Simulation summary

compound  symmetry  functional  remark  result
P212121 BaSiO3(001) on I-42m Cu2ZnSiTe4(110)  -  r²SCAN+rVV10  -  work of separation W$_{sep}$ 0.530 J/m2; shortest film–substrate distance 1.90 Å; interface dipole potential -1.44 eV
O$_9$Sb$_2$SrTa$_2$  #42  HSE06  -  calculated lowest direct bandgap 3.40 eV; calculated E$_g$ (with SOC) 3.02 eV
Zr$_x$Ge$_{1-x}$O$_2$ (x = 0.9) gate dielectric on GaN  -  r²SCAN with hybrid band edges  a learned potential made the glass  VBO (semiconductor − the insulator) 0.974 eV
Pnma PdSi(011)/P6$_3$22 CaTa$_4$O$_{11}$(11-22) stack  -  r²SCAN+rVV10  this method failed a lab check: work of separation  work of separation W$_{sep}$ 1.21 J/m2
In$_x$Ga$_{1-x}$As (x = 0.4375)/In$_x$Al$_{1-x}$As (x = 0.1875) heterojunction, coherently strained to (001)-oriented In$_{0.125}$Ga$_{0.875}$As  -  HSE06+SOC  -  CBO (second layer − the first layer) 0.621 eV; VBO (first layer − the second layer) 0.543 eV; calculated E$_g$(first layer) 0.768 eV; calculated E$_g$(second layer) 1.93 eV
Pa-3 PtP2(100) on P-4m2 InGaAs2(001) [zincblende (100)]  -  r²SCAN+rVV10  -  work of separation W$_{sep}$ 1.37 J/m2; shortest film–substrate distance 2.37 Å; interface dipole potential 1.71 eV
Fddd InOF(100) with a Pm-3m ThTe(110) overlayer  -  r²SCAN+rVV10 with HSE06 band edges  this method failed a lab check: a barrier's change between two metals on one substrate  E$_c$ − E$_F$ at the interface -0.659 eV; E$_F$ − E$_v$ at the interface 3.80 eV
Fm-3m Ca(111) on P-3m1 CaMg2Bi2(0001)  -  r²SCAN+rVV10  this method failed a lab check: work of separation  work of separation W$_{sep}$ 0.928 J/m2
Pnma SrSnO$_3$(010) with a Fm-3m YP(100) overlayer  -  r²SCAN+rVV10 with HSE06 band edges  this method failed a lab check: a barrier's change between two metals on one substrate  E$_c$ − E$_F$ at the interface -0.163 eV; E$_F$ − E$_v$ at the interface 3.74 eV
P6$_3$/mmc BN(0001)/R-3 ZnTiO$_3$(0001) junction  -  r²SCAN+rVV10 with HSE06 band edges  -  VBO (film − the substrate) -0.502 eV; CBO (film − the substrate) 0.254 eV
Fd-3m LaRh$_2$(110)/C2/m AlNbO$_4$(110) stack  -  r²SCAN+rVV10  -  shortest film–substrate distance 2.16 Å; interface dipole potential -0.650 eV
Pm-3m RuAl(110)/P2$_1$3 ZrOS(110) stack  -  r²SCAN+rVV10  -  shortest film–substrate distance 2.36 Å; interface dipole potential 0.424 eV
P4$_2$/mnm MgF$_2$(100)/R-3c ZnCO$_3$(10-14) stack  -  r²SCAN+rVV10  -  work of separation W$_{sep}$ 0.608 J/m2; shortest film–substrate distance 2.04 Å; interface dipole potential 0.551 eV
AlAsSeZn  #31  r2SCAN  -  compression modulus 69 GPa
Fm-3m Pt(100)/Pnma Ca$_2$SiO$_4$(100) stack  -  r²SCAN+rVV10  -  shortest film–substrate distance 2.18 Å; interface dipole potential 3.05 eV
Cmce BaB$_2$Se$_6$(001)/Fm-3m Mg$_2$Ge(110) junction  -  r²SCAN+rVV10 with HSE06 band edges  -  VBO (film − the substrate) -0.881 eV; CBO (film − the substrate) 1.29 eV